Simulation summary

| Crystal | Symmetry | System | Theory | Remark | Result |
|---|---|---|---|---|---|
| Sn2Ge2S3Se5 | - | atomically thin sheet | HSE06 | doubtful | ionization potential 6.63 eV |
| Sr2MgAu4In3 | No. 21 | substitutional Pt impurity at the Au site (PtAu) (site 1 of 3), 1-in-12 replacement | vdW-DF-C09 | doubtful: it includes the strain energy of another functional's geometry | energy of substitution -0.35 eV |